KRuP (P4/nmm) | r2SCAN+rVV10 | volume 27 Å³/atom
normal spinel MgAl$_2$O$_4$ | the RPA on formation and cohesion (on r2SCAN's orbitals) | cohesive energy by the RPA 5.88 eV per atom | formation energy by the RPA -3.36 eV per atom; vs experiment: cohesive energy 6.101 eV per atom, formation enthalpy -2315 kJ/mol (cubic)
Li$_2$HfTeO$_6$ (R3), (2-1-16) face | DFT (r2SCAN) | surface energy 1.5 J/m2
KGe3As3 (Pnma) | AMSET (on r2SCAN's bands) | mobility of electrons in the cell 115.5 cm²/(V s) | mobility of holes in the cell 37.4 cm²/(V s)